First-principles data

1. CdZn4Se5 (R3m), (11-20) surface, 4.1 Å film: PBE VBM depth below vacuum 5.82 eV
2. YLuAsBi (112̄0) (No. 160), 4.2 Å film: PBEsol VBM depth below vacuum 4.36 eV